compound & space group & system & theory & result \\
\hline
Rb2InGe4As7 & Cm & - & r2SCAN & density 4.54 g/cm³; energy above competing phases 38 meV/atom; cohesive energy 3.09 eV/atom \\
Cd$_{2}$SiS$_{4}$(001) surface & No. 82 & slab: large & the study of adsorption in HSE06+D4 (starting from r2SCAN's structures) & adsorption energy of H by HSE06+D4 0.43 eV \\
Fe6SnSi & P4/mmm & - & r2SCAN & largest atomic moment 2.76 μB; magnetisation 1.74 T; size of the spin polarisation at Fermi level 45 %; lead of parallel spins over the best other order 43 meV per magnetic atom \\
polar orthorhombic hafnium oxide & No. 29 & As interstitial (As$_{\mathrm{i}}$) & the study of a defect (r2SCAN, against HSE06's band edges) & defect's formation energy in mid-gap, under the growth that favours it 7.03 eV; interstitial's formation energy in mid-gap, from its element 7.03 eV \\